Simulation summary

1. YRuRhP2 [I-4m2]: r²SCAN reflectivity at 450 nm 44 %, reflectivity at 550 nm 47 %, reflectivity at 633 nm 52 %, reflectivity at 650 nm 52 %
2. thallium zinc vanadium fluoride (Tl3Zn2VF9) [P-3m1, no. 164]: r2SCAN+U size of the spin moment per vanadium atom with spin-orbit interaction included 2.29 Bohr magnetons, spin contribution to the total magnetic moment with SOC 3.00 μB per formula unit
3. Ti8Ga4C3N [P-3m1]: r²SCAN N_3d(EF) of Ti in states/(eV·Ti atom) 0.60, N_4s(EF) of Ga in states/(eV·Ga atom) 0.020, N_4p(EF) of Ga in states/(eV·Ga atom) 0.12, N_2p(EF) of C in states/(eV·C atom) 0.023, N_2p(EF) of N in states/(eV·N atom) 0.016
4. potassium manganese chloride (K2Mn3Cl8) [R-3m, no. 166]: r2SCAN+U+rVV10 net magnetic moment μ 1.15 μB/atom